Computed values

[r2SCAN meta-GGA] amorphous mixed oxide of indium, gallium and zinc in the atomic proportions 1:4:1, Zn atom (neighbours O at 1.89, 1.95, 2.07, 2.21 and 2.43 Å; H at 2.04 Å; nearest metal Ga at 2.81 Å; 2.04 Å from the defect) at interstitial H (charge 0; as H on metal; nearest metals Zn at 2.0 Å, Ga at 2.1 Å, Ga at 2.6 Å, Ga at 2.9 Å and Ga at 3.2 Å) (remark: a learned potential made the glass; the isotropic part lacks core polarization; this form is never the stable one in HSE06): isotropic HFCC of ⁶⁷Zn = -33.3 MHz, ⁶⁷Zn hyperfine principal value (smallest in magnitude) = -24.2 MHz, intermediate-magnitude principal value of the ⁶⁷Zn hyperfine tensor = -33.4 MHz, principal ⁶⁷Zn HFCC (largest in magnitude) = -42.4 MHz
[HSE06 (relaxed in HSE06)] molecular N2 at an interstitial site in a-InGaZnO4 with a reduced density of 5.24 g/cm³, at a void-edge site hosting molecular N2 at q = 0, neither N coordinated to a metal, EF = EC, N2 gas reference (remark: a learned potential made the glass; not checked against measurements; without dispersion; one site in one model): E_form, charge state 0 = 0.07 eV
[rev-vdW-DF2] splitting of chemisorbed SiCl4 into adsorbed SiCl3 and a chlorine adatom on Si-terminated CoSi2(111) (remark: this method missed its lab check): activation energy from the adsorbed reactant = 1.06 eV, transition-state energy referenced to the vapour-phase reactant = 0.66 eV
[RPBE//rev-vdW-DF2] formation of AlF* and N(CH3)2* from Al(N(CH3)2)F* on the Al-terminated (110) facet of γ-phase TiAl: activation energy from the adsorbed reactant = 0.84 eV
[RPBE//rev-vdW-DF2] dissociation of adsorbed H2 into 2 H adatoms on Mo(321) with SiCl preadsorbed at 5.4 nm⁻², 1.11 nm² surface supercell (remark: not checked against measurements; an adsorbed state may be short-lived; it may split as it lands; the layer is metastable): ΔrE for separately adsorbed species = -0.80 eV
[DFT (PBEsol)] cubic CoSi (space group No. 198), randomly distributed substitutional Si on Co sites, 12% of Co sites, equivalent to 6.2 per 100 total lattice sites (remark: not fully relaxed): minimum Co–Co nearest-neighbor distance = 2.58 Å, minimum Co–Si nearest-neighbor distance = 2.18 Å, minimum Si–Si nearest-neighbor distance = 2.29 Å
[PBE0-D3(BJ)/SMD//B3LYP-D4] aqueous oxidation of the Si-Si bond of Si(SiH3)(OH)2-SiH3 (a cluster model of silicon) by H2O2 with H3O⁺, +3 explicit H2O, [preassociated etchant] = 1 M, stepwise oxidation (remark: this method missed its lab check; in ωB97M-V/SMD it lies below a neighboring minimum, so is no barrier from that side): G(TS1) − G(separated reactants) for Si–O bond formation with H transfer at 25 °C = 41.6 kJ mol⁻¹
[r²SCAN with HSE06 band edges] cubic GaP, vanadium substituting for Ga (remark: this method missed its lab check on levels): no-phonon line energy for hole trapping by the defect in charge state -1 = 1.70 eV, reorganization energy for hole capture by the q = -1 defect = 0.17 eV, average phonon energy for hole capture in charge state -1 = 28 meV, Huang–Rhys factor S (lower bound, hole capture, q = -1) = 5.8, classical barrier ΔEb for non-radiative hole capture in the -1 charge state = 3.58 eV, emission bandwidth at room temperature for hole capture by a center of charge -1 = 0.23 eV
[ωB97M-V/SMD//B3LYP-D4] HF2⁻-mediated Si–N bond breaking in the Si(OH)F2-NHSiH3 cluster model of silicon nitride in water, 3 additional explicit water molecules, 1 M etchant, associative mechanism (remark: this method missed its lab check): free energy of the pre-reaction complex with respect to the isolated reactants at 25 °C = 12.2 kJ mol⁻¹, Gibbs free energy of the first transition state (Si-F bond formation) relative to the separated reactants at 25 °C = 20.2 kJ mol⁻¹, ΔG of the first intermediate (adduct) vs. separated reactants at 25 °C = -3.1 kJ mol⁻¹, Gibbs free energy of the second transition state (H transfer) relative to the separated reactants at 25 °C = 2.3 kJ mol⁻¹, relative Gibbs energy of the adduct INT2 (25 °C, separated reactants as zero) = -9.2 kJ mol⁻¹, Gibbs free energy change from the separated reactants to the product complex at 25 °C = -50.6 kJ mol⁻¹
[rev-vdW-DF2//r²SCAN+rVV10] amorphous MoO3, OH coverage 4.1 nm⁻² (native MoOx model), reaction Ru(dmbd)(CO)3 → C9H9O3Ru* + H* (by C-H scission; Ru(dmbd)(CO)3 = tricarbonyl(2,3-dimethylbutadiene)ruthenium), 1.46 nm² surface unit cell (remark: r2SCAN+rVV10 missed its lab check on barriers; an electron probably moves on adsorption; from a constrained structure, not a true saddle; one patch of a glass that a learned potential made): reaction barrier from the adsorbed state = 1.46 eV
[r²SCAN+rVV10] antipolar Pbca-HfO2 with 6.25% of the host cations replaced by aluminum and 1.56% of the oxygen sites left vacant to compensate, fully relaxed, single Hf30Al2O63 SQS: cell volume divided by the number of cation sites = 32.46 Å3
[DFT (PBEsol)] pristine Ru(0001) slab, band of the symmetric C-H stretch of CH2 bonded to C and S (one mode per cell) at the reacting site after the step EtSH → SEt* + H* (EtSH dissociates at a bond to H), 1.0 nm² supercell (remark: the product may have lower forms): ⟨d⟩ of the stretching bonds = 1.103 Å
[LDA on r²SCAN+rVV10 geometries] free-standing (110) slab of cubic (Fm-3m) ZrO2 with 8 cation layers, H2O coverage of 3 per 36 Å² on each side (remark: not checked against measurements; the film left that phase as it relaxed, and what it became depends on the search): surface excess energy per unit area relative to the parent crystal and gaseous H2O at 0 K, averaged over both sides = -0.637 J/m2, energy with respect to the bulk monoclinic (P21/c) phase and isolated H2O at 0 K = -86.4 meV per cation
[harmonic transition-state theory on r²SCAN+rVV10//rev-vdW-DF2] reaction Cu(dmap)2* → Cu(dmap)* + dmap* on Al-terminated θ-CuAl2(001) precovered with 1.6 dmap per nm², 1.83 nm² cell, dmap: 1-dimethylamino-2-propoxide (remark: the same calculation in rev-vdW-DF2 missed its lab check on clean surfaces' barriers; the surface itself rearranges; the layer rearranges into a higher form than its reference, and a lower one may exist; the barrier may be far too high, as the top wasn't joined to the reactant; no saddle, as the path falls straight to the products; may be too fast, as any rise to the separated fragments isn't counted): log10 of the reactive sticking coefficient at 300 °C, neglecting site blocking by the layer = 0.0
[r²SCAN+rVV10] clean InP(110), reaction Ga(CH3)3(g) → Ga(CH3)2* + CH3* (dissociative adsorption; Ga(CH3)2 goes to the P atom and CH3 to the In atom) at two bonded surface atoms (bare In and bare P), 1.47 nm² cell: TS bond length of the new Ga-P bond = 2.44 Å, TS bond length of the new C-In bond = 2.32 Å, TS bond length of the scissile Ga-C bond = 2.38 Å
[r²SCAN+rVV10] a-SiC:H (42 at.% H, Si40C44H60), one HF molecule, at one supercell's bottleneck, with a closest H–H contact of 1.68 Å and its centre 1.13 Å from the nearest atom of the empty host (remark: not checked against measurements; the glass is a bond-switching model): gas permeation barrier, taken as the maximum insertion energy along the easiest path through the glass with respect to the free gas = 0.67 eV, diffusion barrier (highest point on the lowest-barrier path through the glass, relative to the lowest-energy site) = 1.20 eV, ΔZPE (permeation barrier) = 0.06 eV